Simulation summary

crystal	symmetry	system	theory	remark	¹⁴N NQCC [MHz]	net spin within the atom's Voronoi cell [electrons]
wurtzite GaN	P63mc	Zn on Ga's site next to Zn on Ga's site, charge 0, spin 1, about Cs symmetry, nucleus: N with 2 Ga at 1.93 Å and 2 Zn at 2.06 Å, with the most spin	r2SCAN on HSE06 geometries	probably depends on the cell's size	1.92	0.465
wurtzite AlN	P63mc	S on N's site next to Sc on Al's site, charge 0, spin 1/2, about Cs symmetry, nucleus: N with 4 Al at 1.87 to 1.91 Å, 5.34 Å from the atom with the most spin	PBEsol on HSE06 geometries	-	0.34	0.007